Simulation summary

| Compound | Space group | Case | Functional | Remark | no-phonon line energy for electron trapping by the defect in charge state 0 [eV] | Relaxation energy for electron capture in charge state 0 [eV] | Average phonon energy for electron capture in charge state 0 [meV] | Lower bound on the electron–phonon coupling strength (Huang–Rhys S) for electron capture at defect charge 0 | Configuration-coordinate crossing-point barrier for electron capture by the 0 charge state [eV] | Emission peak energy for radiative electron capture in charge state 0 [eV] |
|---|---|---|---|---|---|---|---|---|---|---|
| tetragonal FLaO | P4/nmm | magnesium replacing lanthanum (Mg(La)) | r2SCAN with HSE06 band edges | further charges may be stable | 5.10 | 1.57 | 50 | 31.4 | 1.99 | 3.53 |